DFT results

Co₂YB₂ (I4/mmm) was studied in r2SCAN, where its density equals 6.45 g/cm³, its energy above competing phases equals -48 meV/atom, its cohesive energy equals 5.72 eV/atom and its states at Fermi level equals 0.30 per eV per atom. Within r2SCAN, Au₂WNb₂ (I4/mmm) is found to have a density of 14.77 g/cm³, an energy above competing phases of 13 meV/atom, a cohesive energy of 5.67 eV/atom and a states at Fermi level of 0.51 per eV per atom.